{"compound": "Cr2ZnC", "space_group": "R-3m", "system": "(11-20) surface, 7.0 Å film", "method": "r²SCAN", "computed band gap [eV]": 0.00}
{"compound": "Y2RhNi3Ga4", "space_group": "C222", "method": "HSE06", "DOS within ~0.4 eV of EF [states/eV per atom]": 0.465}
{"compound": "Na2ScCrSe4", "space_group": "P2/m", "system": "Cl_{Se} (next to 1 Cr, 3 Na and 2 Sc), substituted fraction x = 1/16", "method": "r²SCAN", "M_tot per cell [μB]": 13, "largest single-site spin moment (m_max) [μB]": 3.637}
{"compound": "TiCu3Al2", "space_group": "P63/mmc", "method": "SG4", "remark": "doubtful: it includes the strain energy of another functional's geometry", "formation energy per atom [eV per atom]": -0.26}
{"compound": "InGa6P3As4", "space_group": "R3m", "system": "neutral P-on-Ga antisite (site 4 of 6), 42-atom cell, from the pure elements", "method": "SOGGA11", "remark": "doubtful: it includes the strain energy of another functional's geometry", "ΔEf [eV]": 2.50}
{"compound": "Ba2Zn2SiSn", "space_group": "P-6m2", "system": "Eu_{Ba}, substituted fraction x = 1/8", "method": "PBEsol", "length of lattice vector a [angstrom]": 4.462, "c [angstrom]": 9.624, "average bond length at the dopant site (12 nearest neighbors) [angstrom]": 3.466, "relative variation of the volume per atom [%]": -2.128}
{"compound": "Rh3Pt(100) surface", "space_group": "I4/mmm", "system": "9.5 Å slab", "method": "r2SCAN+D3(BJ)-ATM", "electron work function [eV]": 5.24}
{"compound": "Co6Cu", "space_group": "C2/m", "method": "r²SCAN", "remark": "without LO-TO splitting", "highest-frequency Γ mode without LO–TO splitting [1/cm]": 289}
{"compound": "Ca2YGa6", "space_group": "P6/mmm", "system": "(10-10) surface, 6.3 Å film", "method": "PBEsol", "remark": "doubtful", "DOS within ~0.2 eV of EF [states/eV per atom]": 0.672}
{"compound": "Mg3Rh2Zn4", "space_group": "C2/m", "method": "r2SCAN+SOC", "DOS within ~0.2 eV of EF [states/eV per atom]": 0.320}
{"compound": "LaBiTe(100) surface", "space_group": "Pnma", "system": "16.0 Å slab", "method": "MS1", "electron work function [eV]": 4.36}
{"compound": "TiMo2Al", "space_group": "F-43m", "method": "r²SCAN", "length of lattice vector a [angstrom]": 6.283, "D_calc [g/cm3]": 7.143, "average nearest-neighbor distance [angstrom]": 2.721, "minimum atomic pair distance r_min [angstrom]": 2.721}